Computed values

With r2SCAN meta-GGA, we obtain for HfTaC2 (P4/mmm) (remark: without LO-TO splitting) a top zone-centre optical mode of 634 cm-1.